First-principles data

Compound  Symmetry  System  Theory  Result
TiMo$_{3}$C$_{2}$N$_{2}$  P3m1, No. 156  point defect $\mathrm{Si_{C}}$ (next to 3 Mo and 3 Ti), on 1 of 8 sublattice sites  HSE  D(E) averaged from about 0.4 eV below to about 0.4 eV above E$_{F}$ 0.220 states/eV per atom; DOS spin polarization near E$_{F}$ -7.46 %; cell spin magnetic moment 4.448 μ_B; largest atomic spin magnetic moment 0.557 μ_B
HfZr2Pd4As4  P1  neutral Zr vacancy (5-fold site), 33-atom cell  optB88-vdW  D(E) averaged from about 0.4 eV below to about 0.4 eV above E$_{F}$ 0.420 states/eV per atom
TaMoN  P4/nmm, No. 129  point defect $\mathrm{Pt_{Mo}}$, on 1 of 8 sublattice sites  r²SCAN  D(E) averaged from about 0.4 eV below to about 0.4 eV above E$_{F}$ 0.346 states/eV per atom
Ti$_{4}$GaC$_{2}$As  P$\bar{6}$m2, No. 187  point defect $\mathrm{Ta_{Ti}}$ (site 2 of 2), on 1 of 16 sublattice sites  SG4  D(E) averaged from about 0.4 eV below to about 0.4 eV above E$_{F}$ 0.464 states/eV per atom
TaV$_{2}$Ru  F$\bar{4}$3m, No. 216  point defect $\mathrm{Va_{V}}^{0}$ (next to 4 Ta and 4 V), calculated in a cell of 32 atoms  GGA-PBEsol  D(E) averaged from about 0.4 eV below to about 0.4 eV above E$_{F}$ 0.784 states/eV per atom
Mg3La4Y  P4/mmm  Ba substituting for La (13-fold site), 1 in 16  r²SCAN+D3(BJ)-ATM+SOC  D(E) averaged from about 0.4 eV below to about 0.4 eV above E$_{F}$ 1.149 states/eV per atom
Ni$_{7}$Ge$_{4}$  P$\bar{6}$m2, No. 187  point defect $\mathrm{V_{Ge}}^{0}$ (10-fold site), calculated in a cell of 33 atoms  GGA-PBEsol  D(E) averaged from about 0.4 eV below to about 0.4 eV above E$_{F}$ 0.642 states/eV per atom
NbMoB2  Amm2  -  r²SCAN  D(E) averaged from about 0.4 eV below to about 0.4 eV above E$_{F}$ 0.362 states/eV per atom